Task: estimate the harmonic transition-state theory on RPBE//rev-vdW-DF2 result for the reaction N2H4* → 2 NH2* on Rh(111) precovered with 1.3 hfac per nm² (1.57 nm² cell, hfac: hexafluoroacetylacetonate).
Answer: log10 of the forward rate constant in s⁻¹ at 200 °C 8.6, log10 of the forward rate constant in s⁻¹ at 300 °C 9.5, log10 of the forward rate constant in s⁻¹ at 400 °C 10.2 and log10(k$_{rev}$/s⁻¹) at 300 °C, per site at unit coverages 0.6

Q: What does r2SCAN+rVV10 give for the band of the O-H stretch of weakly hydrogen-bonded OH bonded to Si (the lower in wavenumber of 2 such; one mode per cell) at the reacting site before the step O-H* + RuCp2 → O-Ru(C5H5)* + CpH on α-cristobalite SiO$_{2}$(101) slab bearing 4.9 single silanols (≡Si-OH) per square nanometer of surface (1.6 nm² cell) (remark: not checked against measurements)?
A: The IR intensity per cell with the field normal to the surface is 18 km/mol.

Task: estimate the r2SCAN ΔSCF on r2SCAN+rVV10 geometries result for a W atom (bonded to 4 N, and to Ir of the surface) of intact adsorbed W(NtBu)2(NMe2)2 on clean Ir(111) (coverage 0.63 per nm²) (remark: not checked against measurements; less sure for a transition metal in a compound).
Answer: core-level W 4f7/2 binding-energy shift (relative to W bonded to 4 N in gaseous W(NtBu)2(NMe2)2, after adding the adsorbate-free surface's work function) -0.05 eV, initial-state part of the W 4f7/2 shift (relative to W bonded to 4 N in gaseous W(NtBu)2(NMe2)2, after adding the adsorbate-free surface's work function) 2.26 eV and final-state (screening) part of the W 4f7/2 shift (relative to W bonded to 4 N in gaseous W(NtBu)2(NMe2)2, after adding the adsorbate-free surface's work function) -2.31 eV

Task: estimate the rev-vdW-DF2//r2SCAN+rVV10 result for the reaction H2(g) + Cl* → H* + HCl(g) (exchange with a surface group; the molecule's H atom bonds to the surface group's Cl atom, and the rest of the molecule stays on the surface) at a surface Ga atom on otherwise bare GaAs(110) (a neighbouring As bears H, 1.35 nm² cell) (remark: not checked against measurements).
Answer: pre-reaction adsorption energy, negative when bound -0.08 eV and reaction energy after desorption of the gaseous product, relative to the separated reactants 1.11 eV

Task: estimate the r2SCAN+rVV10 result for a Ti$_{Ge}$ center in ordered GeSe$_{0.75}$S$_{0.25}$ [P$\bar{1}$, #2] (an ordered alloy, on the 2i site with 1 S + 2 Se neighbours at a mean 2.53 Å) (remark: the spin is unsure).
Answer: unpaired-electron count n$_{unp}$ at a net charge of +1 1, unpaired-electron count n$_{unp}$ at a net charge of 0 2, unpaired-electron count n$_{unp}$ at a net charge of -1 3, m$_{loc}$(Ti), q = +1, PAW-sphere projection 0.91 Bohr magnetons, m$_{loc}$(Ti), q = 0, PAW-sphere projection 1.43 Bohr magnetons and m$_{loc}$(Ti), q = -1, PAW-sphere projection 1.59 Bohr magnetons

Task: estimate the RPBE-D3//r2SCAN+rVV10 result for CH$_{4}$ on fluorinated α-Al$_{2}$O$_{3}$(0001) with 5.1 nm⁻² terminal F and 5.1 nm⁻² bridging F (coverage 0.73 per nm², intact) (remark: not checked against measurements).
Answer: ΔE$_{ads}$ (negative means binding) -0.11 eV

Task: estimate the RPBE//rev-vdW-DF2 result for the reaction Ru(acac)2(CO)2* → Ru(CH3C(O)CHC(CH2)O)(acac)(CO)2* + H* on Ru(0001) precovered with 5.7 NH per nm² (1.59 nm² cell, acac: acetylacetonate).
Answer: E$_{TS}$(covered) − E$_{TS}$(clean), both relative to the gas phase 0.90 eV

Task: estimate the r2SCAN result for an interstitial H atom near the interface of HfO$_{2}$ with GaN(0001) (4.6 Å into the amorphous HfO2 from interface 2, the N face, (000-1), of GaN against HfO2, bonded to 1 O at charge +1, bonded to 3 Hf at charge -1) (remark: one site in one model; one charge is only metastable; the H stays a proton, with its electrons on the stack's own atoms; the same calculation in HSE06 missed its lab check).
Answer: +1/0 CTL relative to the GaN VBM 3.39 eV

Task: estimate the binary-encounter-Bethe (BEB) theory on G0W0 levels//ωB97X-D3(BJ) result for gaseous Ru(allyl)2(CO)2 (name: bis(allyl)dicarbonylruthenium) (remark: not checked against measurements).
Answer: peak electron-impact total ionization cross section (TICS) 29.0 Å² and energy of the electron-impact ionisation cross-section maximum 76 eV

Task: estimate the RPBE//r2SCAN+rVV10 result for the etch step (*Si)2(*SiH)GeH → the surface without it + GeH2(g) (GeH2 leaving, with its neighbour's H) on (100) surface of Si$_{0.5}$Ge$_{0.5}$ in the 2×1 reconstruction with one H at each end of every dimer (at the Ge that starts bonded to H at 1.54, Si at 2.40, Si at 2.41 and Si at 2.44 Å, whose 2.41 Å bond breaks, whose 2.40 Å bond breaks, whose 2.44 Å bond breaks, 1.22 nm² cell) (remark: r2SCAN+rVV10 missed its lab check on desorption; for the first to leave a perfect terrace; one random arrangement of the alloy; other bonds change too).
Answer: reaction energy to separated products 4.41 eV

Task: estimate the one-shot HSE06 on r2SCAN+rVV10 orbitals and geometries result for a free-standing (001) slab of antipolar orthorhombic (Pbca) ZrO$_{2}$ with 6 cation layers (indexed on a 10.1 × 5.3 × 5.1 Å cell, bare, doped with 1 La for Zr and 1 interstitial H per 53 Å² cell, dopants in the middle layers) (remark: not checked against measurements; the k-mesh can miss a band edge).
Answer: ionization energy of the surface with the higher vacuum level 7.75 eV, ionisation energy on the lower-vacuum-level side 7.27 eV, electron affinity (E$_{vac}$ − E$_{C}$), higher-E$_{vac}$ face 2.94 eV, EA (lower-vacuum-level face) 2.46 eV and calculated electronic band gap (counting any surface states) 4.81 eV

Q: What does binary-encounter-Bethe (BEB) theory on G0W0 levels//ωB97X-D3(BJ) give for gaseous PMe2(OiPr) (name: isopropoxydimethylphosphine) (remark: not checked against measurements)?
A: The total cross section for ionization by electron impact at 70 eV is 20.7 Å², the total cross section for ionization by electron impact at 100 eV is 20.0 Å², the total cross section for ionization by electron impact at 200 eV is 15.8 Å², the total cross section for ionization by electron impact at 500 eV is 9.18 Å² and the total cross section for ionization by electron impact at 1000 eV is 5.55 Å².